Calculated properties

Calculations on a Ga atom (bonded to 4 O; 3.23 Å from the defect) at interstitial H (charge -1; as H on metal; nearest metals Ga at 1.6 Å, Ga at 2.5 Å, Zn at 2.6 Å, Ga at 2.9 Å and Ga at 3.1 Å) in gallium zinc oxide (amorphous, 2 Ga per 1 Zn) with r2SCAN (remark: such values missed their lab check; a learned potential made the glass; usually not the lowest form at this charge) yield a NQCC C_Q for Ga-71 of 10.7 MHz and an asymmetry parameter of the nuclear quadrupole interaction of 0.59.
With r2SCAN, we obtain for a Ga atom (bonded to 4 O; 3.91 Å from the defect) at interstitial H (charge -1; as a hydroxyl; nearest metals Ga at 2.4 Å, Ga at 2.5 Å, Ga at 2.5 Å, Ga at 2.7 Å and Ga at 2.8 Å) in indium gallium oxide (amorphous, 1 In per 5 Ga) (remark: such values missed their lab check; a learned potential made the glass; metals trap two of the electrons, and in HSE06 such forms are almost never as stable as charge +1) a NQCC C_Q for Ga-71 of 27.2 MHz and an asymmetry parameter of the nuclear quadrupole interaction of 0.51.
With r2SCAN, we obtain for a Ga atom (bonded to 5 O; 2.57 Å from the defect) at an O vacancy (charge 0; the missing O was bonded to 1 In, 1 Ga and 2 Zn; nearest metals In at 1.7 Å, Zn at 1.9 Å, Zn at 2.2 Å, Ga at 2.6 Å and In at 3.6 Å) in a-In–Ga–Zn–O with cation ratio In:Ga:Zn = 3:2:1 (remark: such values missed their lab check; a learned potential made the glass; includes a lasting rearrangement of the glass) a NQCC C_Q for Ga-71 of -15.8 MHz and an asymmetry parameter of the nuclear quadrupole interaction of 0.27.
Calculations on a Ga atom (bonded to 4 O at 1.83 to 1.88 Å) in gallium zinc oxide (amorphous, 5 Ga per 1 Zn) (defect-free, quenched sample 3) with r2SCAN with semicore states (remark: such values missed their lab check; a learned potential made the glass) yield a NQCC C_Q for Ga-71 of 12.7 MHz.
Calculations on a Ga atom (bonded to 5 O; to 4 O without the defect; 3.88 Å from the defect) at interstitial H (charge -1; as H on metal; nearest metals Ga at 1.5 Å, Zn at 2.1 Å, Ga at 2.7 Å, Zn at 2.9 Å and Ga at 3.1 Å) in gallium zinc oxide (amorphous, 1 Ga per 1 Zn) with HSE06 on r2SCAN geometries (remark: such values missed their lab check; a learned potential made the glass; usually not the lowest form at this charge; includes a lasting rearrangement of the glass) yield a NQCC C_Q for Ga-71 of -12.2 MHz.
With r2SCAN with semicore states, we obtain for a Ga atom (bonded to 5 O at 1.88 to 2.06 Å) in indium gallium oxide (amorphous, 1 In per 2 Ga) (defect-free, quenched sample 7) (remark: such values missed their lab check; a learned potential made the glass) a NQCC C_Q for Ga-71 of 17.2 MHz.
With HSE06 on r2SCAN geometries, we obtain for a Ga atom (bonded to 4 O; 2.72 Å from the defect) at an O vacancy (charge +2; the missing O was bonded to 3 Ga; nearest metals Ga at 1.6 Å, Ga at 2.5 Å, Ga at 2.7 Å, Ga at 3.2 Å and Ga at 3.3 Å) in Ga2O3 (amorphous) (remark: such values missed their lab check; a learned potential made the glass) a NQCC C_Q for Ga-71 of 7.6 MHz.
Calculations on a Ga atom (bonded to 6 O; to 5 O without the defect; 4.00 Å from the defect) at an O vacancy holding two H (charge 0; as two H on metals; the missing O was bonded to 3 Ga; nearest metals Ga at 1.6 Å, Ga at 2.1 Å, Ga at 2.4 Å, In at 3.3 Å and Ga at 3.4 Å) in indium gallium oxide (amorphous, 1 In per 1 Ga) with LAK on r2SCAN geometries (remark: such values missed their lab check; a learned potential made the glass; includes a lasting rearrangement of the glass) yield a NQCC C_Q for Ga-71 of -25.8 MHz.
With LAK on r2SCAN geometries, we obtain for a Ga atom (bonded to 4 O; 2.46 Å from the defect) at interstitial H (charge +1; as a hydroxyl; nearest metals Zn at 2.4 Å, Ga at 2.5 Å, Ga at 2.5 Å, In at 2.7 Å and In at 2.8 Å) in amorphous In-Ga-Zn oxide (In:Ga:Zn = 1:4:1) (remark: such values missed their lab check; a learned potential made the glass) a NQCC C_Q for Ga-71 of 26.6 MHz.
With LAK on r2SCAN geometries, we obtain for a Ga atom (bonded to 4 O at 1.84 to 1.94 Å) in a-In–Ga–Zn–O with cation ratio In:Ga:Zn = 2:3:1 (defect-free, quenched sample 5) (remark: such values missed their lab check; a learned potential made the glass) a NQCC C_Q for Ga-71 of 22.4 MHz.
With HSE06 on r2SCAN geometries, we obtain for a Ga atom (bonded to 5 O; 3.73 Å from the defect) at an O vacancy with one H 3.9 Å away (charge -1; as H on metal; the missing O was bonded to 1 In and 2 Ga; the metals nearest to the vacant site are In at 1.4 Å, Ga at 1.7 Å, Zn at 2.2 Å, Ga at 2.8 Å and Zn at 3.6 Å) in a-In–Ga–Zn–O with cation ratio In:Ga:Zn = 1:2:1 (remark: such values missed their lab check; a learned potential made the glass; metals trap two of the electrons, and in HSE06 such forms are almost never as stable as charge +1) a NQCC C_Q for Ga-71 of -17.3 MHz.
With LAK on r2SCAN geometries, we obtain for a Ga atom (bonded to 5 O at 1.91 to 2.00 Å) in a-In–Ga–Zn–O with cation ratio In:Ga:Zn = 2:1:2 (defect-free, quenched sample 7) (remark: such values missed their lab check; a learned potential made the glass) a NQCC C_Q for Ga-71 of 17.1 MHz.